PBEsol gives BaLa3Sr4Zn2 (space group #38) a ΔHf of -0.03 eV per atom.